Task: estimate the r²SCAN+U shifted to the HSE06 gap result for MnO3Sc [P21/c].
Answer: long-wavelength refractive index 2.25, optical dielectric constant 5.05, RI at 589 nm 2.40, double refraction at long wavelengths 0.194, birefringence Δn at 589 nm 0.261 and optical absorption edge at 1 μm⁻¹ (direct transitions only) 2.50 eV

Q: What does r²SCAN give for GaW3 [Pm-3n]?
A: The orbital-resolved DOS at EF for W 5d (eV⁻¹ per W atom) is 0.43, the orbital-resolved DOS at EF for Ga 4s (eV⁻¹ per Ga atom) is 0.012 and the orbital-resolved DOS at EF for Ga 4p (eV⁻¹ per Ga atom) is 0.083.